Simulation summary

amorphous Ta2O5 film with TiN(001) top and bottom electrodes and 5.2 × 10¹⁴ cm⁻² of extra oxygen, interstitial H (2.4 Å into the amorphous Ta2O5 from the electrode's outer plane; nearest its centre are H at 0.0 Å, O at 1.0 Å and O at 2.3 Å) in a stack by PBEsol on r2SCAN geometries (remark: atoms' shifts narrowly missed their lab check; one small model of the interface) -> defect-induced initial-state N 1s core-level shift for one atom 3.1 Å from the defect center 0.07 eV, defect-induced initial-state O 1s core-level shift for one atom 3.1 Å from the defect center -0.01 eV, average initial-state O 1s BE shift due to the defect for 3 atoms 3.2 Å from its center 0.02 eV, defect-induced initial-state Ti 2p core-level shift for one atom 3.2 Å from the defect center 0.04 eV, defect-induced initial-state O 1s core-level shift for one atom 3.4 Å from the defect center 0.02 eV, defect-induced initial-state O 1s core-level shift for one atom 3.5 Å from the defect center 0.21 eV
polar-oriented Al0.25Ga0.75N with Si3N4 overlayers, interstitial H (charge +1; 4.7 Å into the amorphous Si3N4 from the interface at the N face (000-1) of Al0.25Ga0.75N; nearest its centre are H at 0.0 Å, N at 1.0 Å and N at 1.9 Å) in a stack by PBEsol on HSE06 geometries (remark: atoms' shifts narrowly missed their lab check; one small model of the interface) -> defect-induced initial-state N 1s core-level shift for one atom 2.5 Å from the defect center -0.19 eV, average initial-state Si 2p BE shift due to the defect for 2 atoms 2.6 Å from its center 0.70 eV, defect-induced initial-state N 1s core-level shift for one atom 2.8 Å from the defect center 2.17 eV, defect-induced initial-state N 1s core-level shift for one atom 3.2 Å from the defect center 0.40 eV, defect-induced initial-state Si 2p core-level shift for one atom 3.2 Å from the defect center 0.41 eV, defect-induced initial-state N 1s core-level shift for one atom 3.3 Å from the defect center 0.46 eV
SiO2/Si3N4 interface, N dangling bond (backed by two Si) with Se in place of the N (charge +2; 5.3 Å into the amorphous Si3N4 from the interface; nearest its centre are Se at 0.0 Å, N at 1.9 Å and Si at 2.3 Å) in a stack by PBEsol on HSE06 geometries (remark: atoms' shifts narrowly missed their lab check; one small model of the interface) -> initial-state N 1s BE shift due to the defect for the atom with the lower of 2 distinct values 3.2 Å from its center 0.64 eV, defect-induced initial-state N 1s binding-energy shift for one atom 3.2 Å from the defect center (higher-valued of 2 site types at that distance) 1.02 eV, initial-state N 1s BE shift due to the defect for the atom with the lower of 2 distinct values 3.4 Å from its center 0.98 eV, defect-induced initial-state N 1s binding-energy shift for one atom 3.4 Å from the defect center (higher-valued of 2 site types at that distance) 1.14 eV, defect-induced initial-state Si 2p core-level shift for one atom 3.4 Å from the defect center 1.05 eV, initial-state N 1s BE shift due to the defect for the atom with the lower of 2 distinct values 3.5 Å from its center 0.99 eV